DFT results

Q: What does DFT-PBEsol give for the point defect C(O) in corundum (Al2O3) (charge state -1, 1 unpaired electron)?
A: The separation between the carbon atom and each of its 2 nearest aluminum atoms is 1.88 Å, the longitudinal force constant ΦL(C–Al) for the 2 Al atoms nearest to C is 14.3 eV/Å², the C–Al distance (3rd to 4th nearest Al atoms) is 1.97 Å and the radial force constant per pair for the 3rd to 4th shortest C–Al distances is 8.1 eV/Å².